Simulation summary

- Hf2ZnC in P6_3/mmc, No. 194, (10-10) surface, thickness t = 5.6 Å: r²SCAN mean distance to the nearest neighbour 2.276 Å, distance between the film's outermost nuclei 4.923 Å, shortest distance between two atoms 2.181 Å
- Ba2H2BrCl3 in Pm, No. 6: PET-MAD-S 1.6 (machine-learned potential) transverse speed of sound in a polycrystal 1.316 km/s, elastic Debye temperature 149.8 K
- CaPt4P2 in P4_2/mnm, No. 136, neutral Ca-on-Pt antisite, 28-atom supercell, elemental reference states: r²SCAN formation energy -0.92 eV
- K4Pt2TeSe3 in Cm, No. 8: PET-OMAD-S (machine-learned potential) volume 27.8 Å³ per atom
- Co3Cu2 in Cm, neutral Co vacancy (site 5 of 6), 30-atom cell: GGA-PBEsol density of states within about 0.4 eV of the Fermi level 1.014 states/eV per atom, spin polarisation near the Fermi level -62.47 %, net spin moment of the cell 26.83 μB, largest spin moment on one atom 1.653 μB
- ZrTi2SiO8 in Cmmm, No. 65: HSE formation energy -3.09 eV per atom
- Rb2SnBr2Cl4 in I4/mmm: r2SCAN+D3(BJ)-ATM static dielectric constant 6.6
- MgTiN2 in R-3m, No. 166, (11-20) surface, thickness t = 7.5 Å: HSE ionization potential 4.63 eV
- Na2CdGe2S6 in Cc, No. 9, substitutional In on the Cd site, 1 out of 4: r²SCAN lattice constant a 7.327 Å, lattice constant b 12.74 Å, lattice constant c 11.69 Å, mean distance from the doped site to its 4 nearest neighbours 2.479 Å, change in volume per atom 0.327 %
- Fe13CoIr2 in P4/mmm, No. 123: r2SCAN+rVV10 volume 12.0 Å³ per atom
- Sc3Rh4Zn in R-3m, No. 166: HSE calculated band gap 0.00 eV
- HfTa5W6 in C2/m, No. 12: GGA-PBEsol density of states within about 0.4 eV of the Fermi level 0.868 states/eV per atom
- Sn2GeSi2 in C2/m, No. 12, (100) surface, 10.4 Å slab, dangling bonds saturated with H: LDA calculated band gap 0.15 eV
- ZrCuSn in P6_3mc, No. 186, (11-20) surface, thickness t = 8.8 Å: GGA-PBEsol work function 4.29 eV
- Cs3K2AuAs2, (11-20)-oriented film, roughly 9 angstroms thick, using the ordered phase's crystallographic axes, outermost gold atoms replaced by silver: GGA-PBEsol ionization potential 2.44 eV
- GeCr2VSe4S2 in P1, No. 1: HSE calculated band gap 0.00 eV